First-principles data

orthorhombic Ni$_5$AlIn$_2$ (space group Cmmm) was studied in MACE-MPA-0 (machine-learned potential), where its excess enthalpy over a mechanical mixture of Cmmm Ni$_5$Al$_3$ and Cmmm Ni$_5$In$_3$ equals 28.70 meV per atom.

Within DFT-r2SCAN, gallium substituting for aluminum (GaAl) in Heusler NbCo$_2$Al (substitution level 1/8) is found to have an electronic density of states near the Fermi level (within about 0.4 eV) of 0.247 states/eV per atom, a DOS spin polarization near E$_F$ of 88.69 %, a net magnetic moment of the simulation cell (spin only) of 16 μB and a maximum atom-resolved spin moment of 1.190 μB.

Within PET-OMAD-S+D3(BJ) (machine-learned potential), orthorhombic CuAgGa$_4$As$_2$Te$_4$ (space group C222) is found to have a compression modulus of 60 GPa.

The (010) surface of Ba4SbBr5 (space group C2/m) (9.8 Å film) was studied in r2SCAN+SOC (remark: doubtful: it includes the strain energy of another functional's geometry), where its surface energy per unit area equals 0.36 J m-2.

Silver substituting for indium (AgIn) in D022 Pd$_3$In (substitution level 1/8) was studied in DFT-HSE06, where its substitution energy equals 2.19 eV.

tetragonal CoNi$_3$Cu$_2$(110) (space group P4mm) (t$_{film}$ = 5.2 Å) was studied in DFT-r2SCAN, where its net spin moment equals 0.70 μB/atom.

Within WC, hexagonal Ti$_5$Co(10$\bar{1}$0) (space group P6$_3$/mmc) (t$_{film}$ = 4.7 Å) is found to have an electronic density of states near the Fermi level (within about 0.2 eV) of 1.648 states/eV per atom.

A neutral Ta vacancy (site 1 of 3) in Ta3MoSi2C6 (space group P3m1) (48-atom cell) was studied in DFT-r2SCAN, where its mean outward displacement of first-shell atoms from the defect site equals 0.036 angstrom and its max. displacement of host atoms equals 0.075 angstrom.

monoclinic In$_4$S$_2$Se$_3$Te (space group Pm) was studied in HSE06+D3, where its calculated lowest direct band-gap energy E$_{dir}$ equals 1.101 eV.

Lithium substituting for copper (LiCu) in cubic Ti$_4$Cu$_2$O (space group Fd$\bar{3}$m) (substitution level 1/8) was studied in DFT-r2SCAN, where its electronic density of states near the Fermi level (within about 0.4 eV) equals 0.652 states/eV per atom, its DOS spin polarization near E$_F$ equals -16.49 %, its net magnetic moment of the simulation cell (spin only) equals 7.079 μB and its maximum atom-resolved spin moment equals 0.468 μB.

orthorhombic NbNiAs(001) (space group Pnma) (t$_{film}$ = 10.8 Å) was studied in SevenNet-l3i5 (machine-learned potential), where its surface energy per unit area equals 1.40 J m-2.

A neutral copper antisite on the aluminum site (CuAl) (9-fold site) in trigonal PtCu$_2$Al$_2$ (space group P3m1) (cell size N$_{atoms}$ = 30) was studied in r2SCAN-L, where its electronic density of states near the Fermi level (within about 0.4 eV) equals 0.358 states/eV per atom.

Within DFT-HSE06, manganese substituting for copper (MnCu) (site 1 of 2) in orthorhombic copper thiophosphate (space group Pmn2$_1$) (substitution level 1/12) is found to have a calculated widest gap in the density of states around E$_F$ of 1.224 eV, a calculated ε(lowest unoccupied) − ε(highest occupied) of 0.482 eV, a net magnetic moment of the simulation cell (spin only) of 4 μB and a maximum atom-resolved spin moment of 4.095 μB.

cubic BaPdSi(001) (space group P2$_1$3) (t$_{film}$ = 6.6 Å) was studied in DFT-PBEsol, where its electronic density of states near the Fermi level (within about 0.2 eV) equals 0.561 states/eV per atom.

Within DFT-r2SCAN, Bi substituting for Hf (next to 6 Se) in Hf2SnSe4Te2 (space group P3m1) (1 in 8) is found to have an electronic density of states near the Fermi level (within about 0.4 eV) of 0.260 states/eV per atom.

A neutral germanium monovacancy (VGe) in orthorhombic Sr$_2$GeTe$_4$ (space group Ama2) (pure-element reservoirs, 28-atom supercell) was studied in DFT-PBEsol, where its defect formation energy equals 1.73 eV.

Within DFT-r2SCAN, tantalum substituting for vanadium (Ta$_{V}$) (site 2 of 2) in tetragonal YInV$_2$O$_8$ (space group I$\bar{4}$m2) (substitution level 1/6) is found to have a substitution energy of -0.59 eV.

Ga8Al4As2BiSb9 (space group P3m1) (middle pair) was studied in r2SCAN+rVV10, where its calculated ε(lowest unoccupied) − ε(highest occupied) equals 0.000 eV.

The (001) surface of CaPbO3 (space group Pnma) (5.7 Å film) was studied in DFT-PBEsol, where its surface energy per unit area equals 0.93 J m-2.

Within DFT-r2SCAN, barium substituting for yttrium (BaY) (site 1 of 2) in bixbyite yttrium oxide (substitution level 1/16) is found to have a unit-cell edge length a of 10.70 angstrom, an average nearest-neighbor distance at the 6-coordinate dopant site of 2.580 angstrom and a relative change in volume per atom of 2.566 %.

triclinic AgGaBr$_2$I$_2$ (space group P1) was studied in RS-DDH+SOC, where its calculated widest gap in the density of states around E$_F$ equals 4.663 eV and its calculated ε(lowest unoccupied) − ε(highest occupied) equals 4.663 eV.

Within TPSS, molybdenum substituting for magnesium (MoMg) in antifluorite magnesium germanide (substitution level 1/32) (remark: doubtful: it includes the strain energy of another functional's geometry) is found to have a substitution energy of 2.87 eV.

cubic RhNiCuGa(110) (space group F$\bar{4}$3m) (t$_{film}$ = 6.1 Å) was studied in DFT-r2SCAN, where its calculated energy band gap equals 0.00 eV.

tetragonal CaCu$_2$Al$_2$ (space group P4/nmm) was studied in PET-OMAD-S (machine-learned potential), where its Voigt–Reuss–Hill shear modulus equals 19.00 GPa, its modulus of elasticity (Hill average) equals 52.42 GPa, its C11 equals 110.9 GPa, its C12 equals 36.60 GPa, its C13 equals 64.47 GPa and its C33 equals 101.7 GPa.